Formula	Symmetry	Method	Result
yttrium nickel silicide YNi5Si2	#71	r2SCAN	yttrium 4d occupation number per atom 2.3; centre of gravity of the occupied Y 4d states with respect to the Fermi energy -2.83 eV; nickel 3d occupation number per atom 8.9; centre of gravity of the occupied Ni 3d states with respect to the Fermi energy -2.27 eV; silicon 3p occupation number per atom 3.1; centre of gravity of the occupied Si 3p states with respect to the Fermi energy -4.30 eV
potassium sodium oxide K5NaO3	#12	r2SCAN	potassium 3p occupation number per atom 6.0; DOS-weighted average of E − E_VBM over occupied K 3p states -13.41 eV; oxygen 2p occupation number per atom 5.4; DOS-weighted average of E − E_VBM over occupied O 2p states -0.41 eV
bismuth tin telluride Bi6SnTe10	#166	HSE06	calculated energy band gap 0.80 eV
NiRh2 intermetallic	#71	r2SCAN	Ni 3d projected DOS at the Fermi level (states/eV per Ni atom) 1.07; Rh 4d projected DOS at the Fermi level (states/eV per Rh atom) 1.47
Ba5P3H	#193	r2SCAN+rVV10	V_zz at the P nucleus 2.79 ×10²¹ V/m²; EFG asymmetry parameter η at the P site 0.15; V_zz at the H nucleus 0.038 ×10²¹ V/m²; EFG asymmetry parameter η at the H site 0.00; magnitude of e²qQ/h at the H site 0.0026 MHz; max. NQR freq. (H) 0.0019 MHz
lanthanum iridium germanide La5Ir2Ge5	#12	r2SCAN	interband ε_2 at 0.5 eV 59; interband ε_2 at 0.75 eV 43; interband ε_2 at 1 eV 40; interband ε_2 at 1.25 eV 26; interband ε_2 at 1.5 eV 17; interband ε_2 at 2 eV 14
SrYAgS3	Cmcm	r2SCAN shifted to the HSE06 gap	refractive index for 589 nm light polarised parallel to the a-axis 2.57; n_b(589 nm) 2.52; refractive index along the c axis at 589 nm 2.54
Ti2Ni2Zn	P4/mbm	r2SCAN	first-neighbor distance r(Ti–Ni) 2.44 Å; first-neighbor distance r(Ni–Zn) 2.67 Å